First-principles data

LAK on r²SCAN geometries predicts that a Zn atom (bonded to 4 O; 2.97 Å from the defect) at an O vacancy holding one H (charge -1; as H on metal; the missing O was bonded to 1 In and 2 Ga; nearest metals Ga at 1.7 Å, Ga at 1.8 Å, In at 2.5 Å, Ga at 3.4 Å and Zn at 3.4 Å) in amorphous InGaZnO4 generated with a cooling rate of 270 K/ps (remark: such values missed their lab check; a learned potential made the glass; metals trap two of the electrons, and in HSE06 such forms are almost never as stable as charge +1; includes a lasting rearrangement of the glass) has a ⁶⁷Zn quadrupole coupling C_Q (eQV_zz/h) of 25.4 MHz.